Within DFT-PBEsol, interstitial N at the Σ5(210)[001] STGB in CsCl-type RuAl (0.84 solute atoms/nm²) (remark: not checked against measurements) is found to have an energy of segregation from the same kind of site in bulk RuAl to the most stable site (negative if bound) of -0.16 eV.